First-principles data

PBEsol run on orthorhombic Fe5AgPt3Ni [#25] (remark: doubtful: the cell and its end members may not have kept one structure) finished: energy relative to the composition-weighted average of Fe5Pt4Ni and Fe5Ag4Ni in their Pmmm forms = -11.81 meV per atom